Calculated properties

compound	space group	system	theory	remark	result
Ba₂SrSn₃O₉	#164	-	MACE-MPA-0 (machine-learned potential)	-	enthalpy of formation -2.3 eV atom⁻¹
γ′-Ni₃Ga(1 1 1)	-	slab thickness = 4.1 Å	PBE	-	surface energy per unit area 1.6 J m-2
Cs₂SnBr₂I₄(1 0 1)	#139	slab thickness = 20.5 Å	revPBE	-	electron affinity χ 5.0 eV
CaBi₂(0 0 1)	#63	slab thickness = 4.5 Å	revPBE+D3(BJ)	doubtful: it includes the strain energy of another functional's geometry	surface energy per unit area 0.9 J m-2